Calculations on Ar at an interstitial site in B-tantala (C2/c, No. 15) with r2SCAN yield a Bader charge of the Ar atom in charge state 0 of -0.05 e.
Calculations on Ar at an interstitial site in disilicon dinitride oxide (Cmc21, No. 36) with r2SCAN (remark: this charge state isn't settled) yield a Bader charge of the Ar atom in charge state -2 of -0.06 e.